First-principles data

| Compound | Space group | System | Functional | Mo magnetic moment [μ_B] |
|---|---|---|---|---|
| W (tungsten) | Im$\bar{3}$m, #229 | Mo solute atom at the (110) surface, unreconstructed, with the step along [1-11], on the vicinal (5 4 -1) surface with terraces 11.6 Å wide, one Mo per 8.2 Å of step, with Mo in place of a step-edge W atom | RPBE on rescaled PBEsol geometries | 0.0 |